Compound	System	Theory	Remark	Quadrupole coupling C_Q of ⁷¹Ga [MHz]	Field-gradient asymmetry η
amorphous InGaZnO4 of low density (5.53 g/cm³)	Ga atom (neighbours O at 1.76, 1.82 and 1.94 Å; H at 1.72 Å; nearest metal Zn at 3.03 Å; 1.72 Å from the defect) at an O vacancy holding one H (charge +1; as H on metal; the missing O was bonded to 1 In and 2 Ga; nearest metals Ga at 1.8 Å, Ga at 1.8 Å, In at 2.2 Å, Zn at 3.4 Å and In at 3.4 Å)	r²SCAN	such values missed their lab check; a learned potential made the glass	-30.2	0.78